Calculated properties

We ran PET-OMat-S (machine-learned potential) on AlHf4Ru (I422) and found that its volume is 19.7 Å3/atom.
When YNiB2 (Amm2) is calculated with PET-OMat-S (machine-learned potential) (remark: without LO-TO splitting), the ω_max(Γ) is 988 cm-1.